First-principles data

orthorhombic K3Sb2Sc (Ibam) / r²SCAN+rVV10 / mean atomic volume: 39.2 Å3/atom